Q: What does DSH give for Na2AgAs in Cmcm (in the unit cell of Na2AgSb)?
A: The calculated bandgap energy is 1.07 eV.